DFT (r2SCAN) predicts that the (010) surface of NaCoMnO4 (Pmmn) has a surface energy of 0.71 J/m².
r2SCAN+rVV10 predicts that γ-CuBr(110) surface (same orientation, cut at a different position) has a surface energy of 0.20 J/m².
r2SCAN+U+rVV10 gives C1 Fe1 O6 Rb1 Se1(0001) surface (R3, #146) a surface energy of 0.45 J/m².
r2SCAN+rVV10 predicts that Ba2 O1(01-13) surface (P-3m1, #164) has a surface energy of 0.54 J/m².
DFT (r2SCAN) predicts that O4 Th1 Zr1(111) surface (Fd-3m, #227) has a surface energy of 0.85 J/m².
r2SCAN+rVV10 gives F1 O2 V1(010) surface (P2/c, #13) a surface energy of 0.21 J/m².
DFT (r2SCAN) gives Pd2 Si1 Zn1(212) surface (P21, #4) a surface energy of 1.32 J/m².
DFT (r2SCAN) gives the (21-30) surface of Rb2BeSiO4 (P63mc) a surface energy of 0.45 J/m².
r2SCAN+rVV10 predicts that Pt1 Se2 Tl6(01-15) surface (R-3, #148) has a surface energy of 0.39 J/m².
DFT (r2SCAN) predicts that Al2 N3 Ti5(01-15) surface (R-3m, #166) has a surface energy of 1.98 J/m².
DFT (r2SCAN) gives P1 Zr3(001) surface (P42/n, #86) a surface energy of 1.88 J/m².
DFT (r2SCAN) gives Ba1 Ga3 Ni5(010) surface (Pmma, #51) (spin polarisation off) a surface energy of 0.84 J/m².